We ran DFT (r2SCAN) on ZrPd5Si (P4/mmm, #123) and found that its ΔEf is -0.79 eV/atom.
When C14H15N3 (P-1) is calculated with r²SCAN+rVV10, the effective mass of holes at an angle of 12° to [01−1] is 2.3 m_0 and the hole effective mass at 24° from the a axis is 3.9 m_0.
When Ni3TeO6 (P21/c) is calculated with r²SCAN+U, the effective hole mass parallel to b is 2.2 m_0, the valence-band hole effective mass at an angle of 17° to the reciprocal axis a* is 3.5 m_0 and the m* of holes at 17° from the c-axis is 11 m_0.
We ran r²SCAN+U on Sr3CoTi2O9 (P-3m1, #164) and found that its Vzz(Co) is 13.6 ×10²¹ V/m², its ηQ(Co) is 0.06, its absolute value of eQV_zz/h at the cobalt nucleus is 138 MHz, its highest NQR transition frequency for Co is 29.5 MHz, its Vzz(Ti) is -0.122 ×10²¹ V/m² and its ηQ(Ti) is 0.18.